CO2 phase III / DD-r2SCANH / calculated E_gap: 11.90 eV
AlSBr (#11) / r2SCAN0 / calculated E_gap: 5.28 eV